r2SCAN+rVV10 run on Ru4 supported on trimethylsilylated α-cristobalite SiO2(101) with OSiMe3 and OH surface densities of 2.4 and 2.4 nm⁻², respectively, most stable structure that is 3D or stands on the surface (remark: may include a change of the surface itself; an atom lies within the surface) finished: shortest intracluster Ru–Ru distance = 2.23 Å, nearest-neighbor distance to a surface H atom = 1.97 Å, net Bader charge of the cluster = 0.21 e, ms of the cluster (Hirshfeld, net) = 0.1 Bohr magnetons, energy to detach the cluster from the support with its shape held frozen (positive if bound) = 2.18 eV
HSE run on baddeleyite (ZrO2), Ni_Zr defect, charge +1, spin 1/2, about C1 symmetry, nucleus: Zr with 7 O at 2.03 to 2.47 Å, 2.47 Å from the atom with the most spin (remark: a lower, rearranged state exists) finished: local spin population from Voronoi analysis = -0.008 electrons, net s-electron spin within the atom's projector augmented-wave sphere = -0.001 electrons, p contribution to the site's PAW-sphere spin magnetisation = -0.001 electrons, d-projected spin magnetization within the atom's PAW sphere = -0.005 electrons
LAK on r2SCAN geometries run on amorphous In-Zn mixed oxide with a molar In-to-Zn ratio of 1:3, Zn atom (bonded to 4 O; 3.51 Å from the defect) at an O vacancy (charge +2; the missing O was bonded to 4 Zn; nearest metals Zn at 2.2 Å, Zn at 2.4 Å, Zn at 2.5 Å, Zn at 2.8 Å and Zn at 3.5 Å) (remark: such values missed their lab check; a learned potential made the glass) finished: ⁶⁷Zn quadrupolar coupling constant C_Q = -15.5 MHz
r²SCAN run on AlSb (F-43m) with Cd on 6.25% of the Al sites (1.1×10²¹ cm⁻³), periodic array of neutral dopants, at the undoped r2SCAN+rVV10 lattice, no spin-orbit coupling (remark: the same calculation in HSE06 missed its lab check) finished: optical m* for p-type carriers = 0.452 m_e, unscreened plasma energy ħω_p = 1.81 eV
B3LYP-D4/C-PCM with no outer waters run on [TiO(C9H7NO)(H2O)4]²⁺ in aqueous solution, distorted octahedral, singlet, ligand bound by 1 phenolic O, protonated at ring N; ligand, in any protonation state: 8-hydroxyquinolinate finished: highest vibrational wavenumber in the harmonic approximation = 3828 cm⁻¹
HSE run on Si vacancy defect near the (001) Si/Si2N2O interface, 0.9 Å into the Si from interface 2, at a site bonded to 1 N + 1 O + 2 Si (remark: one site in one model; a broken-symmetry spin state) finished: total spin magnetisation in charge state 0 = 0.00 Bohr magnetons, shortest distance between neighbouring atoms across the vacancy, O-Si, charge state 0 = 1.70 Å, largest atomic Hirshfeld spin population, on Si, charge state 0 = 0.48 Bohr magnetons
PBE0-D3(BJ) on r2SCAN+rVV10 geometries run on SiOₓ (amorphous, x = 1.75, cell formula Si40O70), one HF molecule, at one cell's bottleneck, in a ring of 10 Si and 9 O atoms, centred 1.97 Å from the nearest atom of the undisturbed glass, closest contact H to O 1.49 Å (remark: not checked against measurements; the glass is a bond-switching model) finished: percolation barrier for permeation through the glass, measured from the free gas = 0.20 eV, diffusion barrier (highest point on the lowest-barrier path through the glass, relative to the lowest-energy site) = 0.57 eV
DD-RSH-CAM run on Al7GaN8 in Cm, Ag_Ga defect, ordered phase of the alloy finished: photoluminescence linewidth at 300 K for recombination of a conduction-band electron with the defect in charge state -1 = 0.55 eV
HSE run on interstitial hydrogen close to the interface of a HfO2/SiO2 bilayer on (001)-oriented Si0.75Ge0.25 biaxially strained to the Si lattice constant, 0.3 Å into the amorphous SiO2 from interface 4, the lower (001) face of Si0.75Ge0.25 against SiO2, bonded to 1 O at charge +1, bonded to 1 Si at charge -1 (remark: one site in one model; its depth differs with its charge) finished: total spin magnetisation in charge state +1 = 0.00 Bohr magnetons, minimum bond length at the H atom (H–O bond), charge state +1 = 0.976 Å, net atomic charge on the H atom from IAO population analysis, charge state +1 = 0.40 e
HSE run on alpha-GaN, Fe_Ga-Li_Ga, charge +1, spin 3, about Cs symmetry, nucleus: Ga with 4 N at 1.93 to 1.96 Å, 3.2 Å from the atom with the most spin, mean of 2 alike, the higher in isotropic coupling's size of 2 such (remark: may be spin-contaminated; the isotropic part lacks core polarization) finished: ⁶⁹Ga principal hyperfine coupling constant (smallest in magnitude) = 12.4 MHz, middle principal value of A(⁶⁹Ga) by magnitude = 12.7 MHz, principal value of A(⁶⁹Ga) with the greatest magnitude = 16.9 MHz
r2SCAN+rVV10 run on a bilayer of SnSSe (Se-Sn-S from the bottom) on HfSe2 with its upper layer shifted 5/6 of the cell's long diagonal from AbC CaB stacking, sites lettered from the bottom, anions in capitals, strained to a common lattice, AbC AbC is at 1/3 (remark: not checked against measurements) finished: E_rel (reference: AbC AbC stacking) = 50.61 meV per unit cell, interlayer gap Δz between the interfacial atomic planes = 3.536 Å, electrostatic potential difference (vacuum above minus vacuum below) = -266.6 mV
r2SCAN on rescaled PBEsol geometries run on Co in P6_3/mmc, free-standing (0001) slab, 1.19 nm thick,, thickness: 6 atomic layers, adsorbate: N (ordered, top side only), coverage: 9.6 atoms/nm² (remark: this method missed its lab check on elements' work functions) finished: average work function of the top and bottom surfaces = 5.58 eV
r²SCAN run on amorphous In-Ga mixed oxide with a molar In-to-Ga ratio of 1:5, O atom (bonded to 3 Ga; 3.12 Å from the defect) at an O vacancy holding one H (charge +1; as H on metal; the missing O was bonded to 3 Ga; nearest metals Ga at 1.5 Å, Ga at 1.9 Å, Ga at 3.4 Å, Ga at 3.6 Å and Ga at 3.6 Å) (remark: such values missed their lab check; a learned potential made the glass; includes a lasting rearrangement of the glass) finished: ¹⁷O quadrupole coupling C_Q (eQV_zz/h) = 7.14 MHz, electric field gradient asymmetry parameter = 0.29
DD-r2SCAN run on wurtzite AlN in P63mc, Ca on Al's site next to Li on Al's site, in its lowest form at each charge (remark: the pair may not be bound; not checked against measurements) finished: relaxation volume at charge -3, Fermi level at the top of the valence band = 16.2 Å³, charge-state -3 relaxation volume, Fermi level pinned to the conduction band edge = -4.9 Å³, change in formation energy per unit tensile biaxial strain in the (001) plane for charge state -3 with the Fermi level at the valence band maximum = -763 meV/%, strain derivative of the defect formation energy for uniaxial stress along [100] (tensile strain positive), charge state -3, EF at the VBM, minimum over defect orientations = -273 meV/%, upper limit over orientations of the formation energy vs. tensile strain slope, uniaxial stress along [100], charge -3, Fermi energy at the valence band edge = -271 meV/%
ωB97X-D3(BJ) run on the gas-phase reaction HfCl4 + Si(OH)3(Si(OH)3) → Hf(Si(OH)3)Cl3 + SiCl(OH)3, second reactant: a molecular model of an oxygen vacancy, which is an Si-Si bond; surface modeled: silica (remark: the new group bends back onto the metal, which a surface may not allow) finished: distance between the newly bonded Hf and Si atoms in the first product = 2.63 Å, Mayer's bond order for the new hafnium-silicon bond in the first-listed product = 0.88, Hirshfeld charge of Hf in the first product = 0.56 e
LAK on r2SCAN geometries run on amorphous Ga-Zn mixed oxide with a molar Ga-to-Zn ratio of 1:2, Ga atom (bonded to 4 O at 1.82 to 1.87 Å), sample 3, generated by quenching, no defect introduced (remark: such values missed their lab check; a learned potential made the glass; the sign means little, as η is near 1) finished: ⁷¹Ga quadrupole coupling constant (C_Q) = -17.6 MHz
transition-state theory on RPBE run on a single Rh adatom on two layers of pseudomorphic Rh on Cu(111) (remark: not checked against measurements; the adatom is partly embedded, or the surface buckles under it; probably depends on the cell's size; the added element's arrangement is assumed; the prefactor is assumed, and may be tenfold off; only a scale, as the barrier is under 3 kT) finished: hopping rate per path in the easiest direction at 250 °C = 8.1e+11 s⁻¹, hopping rate per path in the easiest direction at 400 °C = 1.9e+12 s⁻¹
rev-vdW-DF2 run on CH2CHNH2 adspecies on the Al termination of NiAl(100) finished: ZPE change on adsorption = 0.05 eV, net charge of the adsorbed species by Bader analysis = -1.49 e, Δφ on adsorption at 1.0 nm² per adsorbate = -0.54 eV, highest unscaled harmonic adsorbate frequency ω_max = 3335 cm⁻¹
r2SCAN+rVV10 run on bare (0001)-oriented Ru, band of the Al-C stretch of CH3 bonded to Al (one mode per cell) at the reacting site before the step AlMe2* → AlMe* + Me* (earlier: AlMe3 monomer dissociates at its bond to Me), computational cell 1.0 nm² in area (remark: such values missed their lab check in r2SCAN+rVV10; one Me had left the Al atom beforehand, which the equation doesn't show; other bonds also changed, which the equation doesn't show) finished: ν̃_harm = 659 cm⁻¹, ω_harm (D in place of H) = 615 cm⁻¹
r2SCAN+rVV10 run on a 5-atom In cluster on β-Si3N4(10-10) with 4.5 NH2 and 4.5 NH per nm², lowest flat-lying form (remark: the flat form isn't level) finished: shortest intracluster In–In distance = 2.84 Å, nearest-neighbor distance to a surface N atom = 2.55 Å, net Bader charge of the cluster = 0.12 e, ms of the cluster (Hirshfeld, net) = 0.8 Bohr magnetons, energy to detach the cluster from the support with its shape held frozen (positive if bound) = 1.55 eV
PBEsol on HSE06 geometries run on alpha-Al2O3 in R-3c, Mg on Al's site next to Si on Al's site, charge +1, spin 1/2, about C1 symmetry, nucleus: Al with 6 O at 1.85 to 1.95 Å, 1.94 Å from the atom with the most spin (remark: the isotropic part lacks core polarization) finished: ²⁷Al Fermi contact coupling A_iso = -11.2 MHz, ²⁷Al dipolar hyperfine coupling b (A∥ = a_iso + 2b) = 0.54 MHz
ωB97X-D3(BJ) run on gaseous CoF(iPr-amd)⁻, triplet, anion of: (N,N'-diisopropylacetamidinato)fluorocobalt finished: Hirshfeld partial charge on cobalt = 0.00 e, Hirshfeld partial charge on fluorine = -0.45 e, stockholder (Hirshfeld) charge of the N,N'-diisopropylacetamidinato ligand = -0.55 e, net Hirshfeld spin population at the Co site = 1.93, net Hirshfeld spin population at the F site = 0.04, Hirshfeld spin population on the N,N'-diisopropylacetamidinato ligand = 0.03
HSE run on carbon in place of silicon close to where SiO2 meets the polar surfaces of the 4H polytype of SiC, amorphous SiO2 on 4H-SiC(000-1) (C face), interface no. 2, 5.2 Å from the interface into the SiO2, site with 4 O nearest neighbours (remark: one site in one model; one charge is only metastable; not converged with the cell's size; this method missed its lab check; includes rebonding) finished: ΔQ (0/-2) = 16.2 amu^½ Å
r2SCAN+rVV10//rev-vdW-DF2 run on H abstraction from NH3* forming NH2* and H* on Rh(211) functionalized with 1.7 acac per nm², 1.78 nm² cell, acac: acetylacetonate (remark: the same calculation in rev-vdW-DF2 missed its lab check on clean surfaces' barriers; the slab's lower magnetic state isn't used) finished: intrinsic activation energy of the surface step, from the adsorbed reactant = 1.12 eV, activation energy of the reverse reaction from the separately adsorbed products = 1.32 eV